[PBEsol on HSE06 geometries] monoclinic ZrO2 (P21/c), Ta(Zr)-N(O), net charge -1, electron spin 1/2, host O site with 4 bonds to Zr averaging 2.21 Å, symmetry close to C1: net spin on all the N atoms = 0.03 electrons, net spin on all the O atoms = 0.25 electrons, net spin on all the Ta atoms = 0.41 electrons, net spin on all the Zr atoms = 0.31 electrons
[DD-PBE0 on HSE06 geometries] beta-Si3N4, Tc(Si) center, spin-1/2 center with charge -2 and roughly C1 symmetry: net spin on all the N atoms = 0.20 electrons, net spin on all the Si atoms = 0.07 electrons, net spin on all the Tc atoms = 0.73 electrons
[PBEsol on HSE06 geometries] cubic Y2O3, Vac(Y)-N(O), net charge -1, electron spin 1/2, host Y site with 6 bonds to O averaging 2.28 Å, symmetry close to C1 (remark: this charge is never the stable one): net spin on all the N atoms = 0.67 electrons, net spin on all the O atoms = 0.30 electrons, net spin on all the Y atoms = 0.03 electrons